Computed values

According to PBEsol on HSE06 geometries, a Cd substitutional on Zr in baddeleyite (O2Zr) (charge -1, spin 1/2, about C1 symmetry, nucleus: Zr with 7 O at 1.99 to 2.32 Å, 4.71 Å from the atom with the most spin) (remark: this charge is never the stable one; the isotropic part lacks core polarization) has an axial ⁹¹Zr hyperfine coupling b (A∥ = a + 2b) of -1.57 MHz.